Co replacing Si in 4H-SiC (4H polytype, charge -1, spin 2, on the hexagonal site of Si, about Cs symmetry, nucleus: C with 4 Si at 1.88 to 1.89 Å, 4.75 Å from the atom with the most spin, mean of 3 alike) was studied in HSE06 hybrid DFT (remark: the ground state is unsure), where its ¹³C hyperfine A-tensor eigenvalue closest to zero equals 2.29 MHz, its intermediate-magnitude principal value of the ¹³C hyperfine tensor equals 2.33 MHz, its ¹³C hyperfine principal value Azz (largest in magnitude) equals 4.06 MHz and its core-polarization contribution to the ¹³C isotropic hyperfine coupling constant equals -0.42 MHz. A native C interstitial complexed with a native C interstitial in cubic diamond (C) (charge -1, spin 1/2, about C1 symmetry, nucleus: C with 4 C at 1.49 to 1.58 Å, 4.11 Å from the atom with the most spin) was studied in HSE06 hybrid DFT, where its ¹³C hyperfine A-tensor eigenvalue closest to zero equals 47.2 MHz, its intermediate-magnitude principal value of the ¹³C hyperfine tensor equals 47.4 MHz, its ¹³C hyperfine principal value Azz (largest in magnitude) equals 59.3 MHz and its core-polarization contribution to the ¹³C isotropic hyperfine coupling constant equals -3.83 MHz.